First-principles data

| formula | space group | functional | remark | mean distance between the Al site and its first-shell neighbors [Å] |
|---|---|---|---|---|
| Al8N3As4Sb | P3m1 | r2SCAN | doubtful: the result may have an error that comes from the set-up or the analysis | 2.252 |
| Al6N3PAs2 | P3m1 | r2SCAN | doubtful: the result may have an error that comes from the set-up or the analysis | 2.121 |